a single Ir atom adsorbed on Al(111) at a biaxial strain of −1.5% was studied in r²SCAN+rVV10, where its d_TS(ad–Al), shortest, lowest-barrier hop equals 2.30 angstrom, its height above the topmost atom of the clean surface at the saddle point of the lowest-barrier hop equals 1.49 angstrom and its absolute Hirshfeld spin moment of the adatom at the saddle point of the easiest hop equals 0.00 Bohr magnetons.